Computed values

- gas-phase dissociative ionization e⁻ + TiCl3(NEtMe) → TiCl2(NEtMe) + Cl⁺ + 2 e⁻: B2GP-PLYP-D3(BJ)//ωB97X-D3(BJ) (remark: not checked against measurements) thermochemical threshold energy at 0 K 17.25 eV
- amorphous In-Zn-O with In:Zn = 1:1, hydroxyl's O at interstitial H (charge +1): r²SCAN (remark: such values missed their lab check; a learned potential made the glass; some sites aren't minima in HSE06; most sites include a lasting rearrangement of the glass) size of the quadrupole coupling C_Q of ¹⁷O (mean over the 3 sites where it's bonded to 1 In and 2 Zn) 5.65 MHz, size of the quadrupole coupling C_Q of ¹⁷O (mean over the 3 sites where it's bonded to 3 Zn) 3.80 MHz